With DD-PBE0 on HSE06 geometries, we obtain for Co on Zr's site in monoclinic ZrO2 [P21/c] (charge +1, spin 2, about C1 symmetry, nucleus: Zr with 7 O at 2.04 to 2.28 Å, 3.15 Å from the atom with the most spin) (remark: hardly checked against measurements for such a metal; a lower, rearranged state exists; the ground state is unsure; the isotropic part lacks core polarization) an axial hyperfine parameter b of ⁹¹Zr (defined by A∥ = a + 2b) of -0.73 MHz.